At the DFT-r2SCAN level, Y5Zn3 (No. 123) shows an unscreened plasma frequency of 2.10 eV, a r.m.s. Fermi speed of 2.37 ×10⁵ m/s, an interconnect figure of merit ρλ of 28.5 ×10⁻¹⁶ Ω m², a min. plasma freq. of 1.38 eV, a maximum plasma frequency of 2.38 eV and a best-axis ρλ of 22.9 ×10⁻¹⁶ Ω m². At the DFT-r2SCAN level, EuHg3 (No. 194) shows an unscreened plasma frequency of 4.44 eV, a r.m.s. Fermi speed of 5.81 ×10⁵ m/s, an interconnect figure of merit ρλ of 15.3 ×10⁻¹⁶ Ω m², a min. plasma freq. of 4.29 eV, a maximum plasma frequency of 4.52 eV and a best-axis ρλ of 15.0 ×10⁻¹⁶ Ω m². At the DFT-r2SCAN level, Hf2W2C3 (No. 12) shows an unscreened plasma frequency of 4.23 eV, a r.m.s. Fermi speed of 4.94 ×10⁵ m/s, an interconnect figure of merit ρλ of 14.6 ×10⁻¹⁶ Ω m², a min. plasma freq. of 3.70 eV, a maximum plasma frequency of 4.79 eV and a best-axis ρλ of 11.7 ×10⁻¹⁶ Ω m². At the DFT-r2SCAN level, NiRh2Sn6 (No. 14) shows an unscreened plasma frequency of 3.12 eV, a r.m.s. Fermi speed of 4.54 ×10⁵ m/s, an interconnect figure of merit ρλ of 25.0 ×10⁻¹⁶ Ω m², a min. plasma freq. of 2.60 eV, a maximum plasma frequency of 3.85 eV and a best-axis ρλ of 18.0 ×10⁻¹⁶ Ω m². According to DFT-r2SCAN, LaCu3P2 (C2/m) has an unscreened plasma frequency of 1.36 eV, a r.m.s. Fermi speed of 2.90 ×10⁵ m/s, an interconnect figure of merit ρλ of 81.9 ×10⁻¹⁶ Ω m², a min. plasma freq. of 1.08 eV, a maximum plasma frequency of 1.51 eV and a best-axis ρλ of 64.1 ×10⁻¹⁶ Ω m². At the DFT-r2SCAN level, Sr4Mg (No. 139) shows an unscreened plasma frequency of 3.13 eV, a r.m.s. Fermi speed of 4.28 ×10⁵ m/s, an interconnect figure of merit ρλ of 24.5 ×10⁻¹⁶ Ω m², a min. plasma freq. of 2.59 eV, a maximum plasma frequency of 3.36 eV and a best-axis ρλ of 21.6 ×10⁻¹⁶ Ω m². At the DFT-r2SCAN level, La4AgZn3 (P4/mmm) shows an unscreened plasma frequency of 3.59 eV, a r.m.s. Fermi speed of 3.97 ×10⁵ m/s, an interconnect figure of merit ρλ of 18.1 ×10⁻¹⁶ Ω m², a min. plasma freq. of 2.45 eV, a maximum plasma frequency of 4.04 eV and a best-axis ρλ of 15.0 ×10⁻¹⁶ Ω m². According to DFT-r2SCAN, NdPt (Cmcm) has an unscreened plasma frequency of 5.25 eV, a r.m.s. Fermi speed of 6.39 ×10⁵ m/s, an interconnect figure of merit ρλ of 11.8 ×10⁻¹⁶ Ω m², a min. plasma freq. of 4.09 eV, a maximum plasma frequency of 6.07 eV and a best-axis ρλ of 8.95 ×10⁻¹⁶ Ω m². According to DFT-r2SCAN, AgIn4Ga5 (No. 5) has an unscreened plasma frequency of 6.32 eV, a r.m.s. Fermi speed of 9.43 ×10⁵ m/s, an interconnect figure of merit ρλ of 12.4 ×10⁻¹⁶ Ω m², a min. plasma freq. of 5.73 eV, a maximum plasma frequency of 7.02 eV and a best-axis ρλ of 10.8 ×10⁻¹⁶ Ω m². At the r2SCAN+rVV10 level, Ba4AgTe3 (No. 47) shows an unscreened plasma frequency of 1.71 eV, a r.m.s. Fermi speed of 2.56 ×10⁵ m/s, an interconnect figure of merit ρλ of 45.9 ×10⁻¹⁶ Ω m², a min. plasma freq. of 1.43 eV, a maximum plasma frequency of 2.17 eV and a best-axis ρλ of 29.1 ×10⁻¹⁶ Ω m². At the r2SCAN+rVV10 level, Ta2S8At (I422) shows an unscreened plasma frequency of 1.26 eV, a r.m.s. Fermi speed of 4.04 ×10⁵ m/s, an interconnect figure of merit ρλ of 145 ×10⁻¹⁶ Ω m², a min. plasma freq. of 0.20 eV, a maximum plasma frequency of 2.16 eV and a best-axis ρλ of 50.2 ×10⁻¹⁶ Ω m². According to DFT-r2SCAN, TiNb2Ga (No. 123) has an unscreened plasma frequency of 4.72 eV, a r.m.s. Fermi speed of 3.86 ×10⁵ m/s, an interconnect figure of merit ρλ of 9.32 ×10⁻¹⁶ Ω m², a min. plasma freq. of 3.62 eV, a maximum plasma frequency of 5.18 eV and a best-axis ρλ of 8.04 ×10⁻¹⁶ Ω m². According to DFT-r2SCAN, Ti5RhIr6 (No. 71) has an unscreened plasma frequency of 2.69 eV, a r.m.s. Fermi speed of 2.93 ×10⁵ m/s, an interconnect figure of merit ρλ of 23.2 ×10⁻¹⁶ Ω m², a min. plasma freq. of 2.13 eV, a maximum plasma frequency of 3.12 eV and a best-axis ρλ of 17.2 ×10⁻¹⁶ Ω m². According to DFT-r2SCAN, CaRh2GaSn (No. 129) has an unscreened plasma frequency of 3.80 eV, a r.m.s. Fermi speed of 4.81 ×10⁵ m/s, an interconnect figure of merit ρλ of 17.2 ×10⁻¹⁶ Ω m², a min. plasma freq. of 3.23 eV, a maximum plasma frequency of 4.06 eV and a best-axis ρλ of 15.2 ×10⁻¹⁶ Ω m². At the DFT-r2SCAN level, V4AlC2As (P-6m2) shows an unscreened plasma frequency of 3.20 eV, a r.m.s. Fermi speed of 3.06 ×10⁵ m/s, an interconnect figure of merit ρλ of 16.1 ×10⁻¹⁶ Ω m², a min. plasma freq. of 1.44 eV, a maximum plasma frequency of 3.78 eV and a best-axis ρλ of 11.6 ×10⁻¹⁶ Ω m². At the DFT-r2SCAN level, Ti6SiSb2 (P-62m) shows an unscreened plasma frequency of 1.53 eV, a r.m.s. Fermi speed of 2.08 ×10⁵ m/s, an interconnect figure of merit ρλ of 45.0 ×10⁻¹⁶ Ω m², a min. plasma freq. of 1.49 eV, a maximum plasma frequency of 1.62 eV and a best-axis ρλ of 38.7 ×10⁻¹⁶ Ω m².